{"compound": "Ag2ClBr", "space_group": "#156", "method": "r²SCANh", "theoretical widest DOS gap near the Fermi level E_F [eV]": 2.256, "theoretical HOMO-LUMO gap [eV]": 2.256}
{"compound": "chalcopyrite MgSiAs2", "system": "(110) face, film thickness 10.5 Å", "method": "PBE", "EA [eV]": 4.23}
{"compound": "rock-salt HfC", "space_group": "#225", "method": "rev-vdW-DF2", "density of states within about 0.2 eV of the Fermi energy [states/eV per atom]": 0.141}
{"compound": "Co2NiSi6", "space_group": "#139", "system": "(100) face, film thickness 3.8 Å", "method": "PBE", "mean nearest-neighbour distance [angstrom]": 2.295, "slab thickness between the outermost nuclei [angstrom]": 2.085, "closest atom–atom distance [angstrom]": 2.276}